r2SCAN+U run on trigonal Co3CrLi4O8 (P-3m1) finished: E_AFM − E_FM at the same geometry = -120.8 meV per magnetic atom, change in the magnetic energy difference (antiparallel minus parallel) per 1% volume increase = 5.39 meV per magnetic atom, relative volume difference between parallel and antiparallel spin alignments (parallel minus antiparallel) = 0.43 %, moment magnitude with parallel spin alignment relative to that with antiparallel alignment = 1.02
r2SCAN+U run on Ba3TiTc2O9 (Amm2) finished: E_AFM − E_FM at the same geometry = -404.8 meV per magnetic atom, change in the magnetic energy difference (antiparallel minus parallel) per 1% volume increase = 9.96 meV per magnetic atom, relative volume difference between parallel and antiparallel spin alignments (parallel minus antiparallel) = 1.01 %, moment magnitude with parallel spin alignment relative to that with antiparallel alignment = 1.04
r2SCAN+U run on CoVO3 (P-1) finished: E_AFM − E_FM at the same geometry = -23.6 meV per magnetic atom, change in the magnetic energy difference (antiparallel minus parallel) per 1% volume increase = 1.14 meV per magnetic atom, relative volume difference between parallel and antiparallel spin alignments (parallel minus antiparallel) = 0.39 %, moment magnitude with parallel spin alignment relative to that with antiparallel alignment = 1.03, proportion of the energy gain from antiparallel spin ordering removed by expanding the cell volume by 1% = 4.8 %, energy difference E_FM − E_AFM at the same geometry = 24 meV per magnetic atom
r²SCAN run on orthorhombic Al4FeW (F222) finished: E_AFM − E_FM at the same geometry = 132.9 meV per magnetic atom, change in the magnetic energy difference (antiparallel minus parallel) per 1% volume increase = -2.61 meV per magnetic atom, relative volume difference between parallel and antiparallel spin alignments (parallel minus antiparallel) = -0.34 %, moment magnitude with parallel spin alignment relative to that with antiparallel alignment = 1.06